Simulation summary

With DD-PBE0 on HSE06 geometries, we obtain for the Nb_{Hf}–N_{O} pair in monoclinic hafnia (charge -1, spin 1/2, on the O site with 4 Hf at a mean 2.20 Å, about C1 symmetry, nucleus: O with 2 Hf at 2.01 to 2.14 Å and 1 Nb at 2.05 Å, 2.05 Å from the atom with the most spin) an isotropic ¹⁷O hyperfine coupling a of 2.77 MHz, an axial ¹⁷O hyperfine coupling b (A∥ = a + 2b) of -4.18 MHz and a net spin on the atom (in its Voronoi cell) of 0.037 electrons.
With r2SCAN on HSE06 geometries, we obtain for the Cu_{i}–N_{O} pair in corundum (aluminum oxide) (charge +3, spin 3/2, about C1 symmetry, nucleus: O with 4 Al at 1.90 to 2.13 Å and 1 Cu at 1.92 Å, 2.74 Å from the atom with the most spin, mean of 2 alike) (remark: in a test radical the isotropic part was over 25% off the all-electron value) an isotropic ¹⁷O hyperfine coupling a of -15.2 MHz and an axial ¹⁷O hyperfine coupling b (A∥ = a + 2b) of -9.55 MHz.